{"formula": "Cs3Sn2I2Br5", "sg": "I4/mmm", "xc": "DFT-HSE06", "calculated band gap [eV]": 1.33}
{"formula": "Ra2MgNpO6", "sg": "#225", "xc": "DFT-HSE06", "calculated band gap [eV]": 3.98}
{"formula": "KMnPO4·H2O", "sg": "#31", "xc": "DFT-HSE06", "calculated band gap [eV]": 5.10}
{"formula": "Sr3AlBi3", "sg": "#64", "xc": "DFT-HSE06", "calculated band gap [eV]": 0.79}